- RbNiO2 [I-42d]: r2SCAN+U computed lowest direct bandgap 1.87 eV
- LaCuGe [P6<sub>3</sub>/mmc, hexagonal]: r2SCAN average formation energy E<sub>f</sub> for a vacancy set 2.06 eV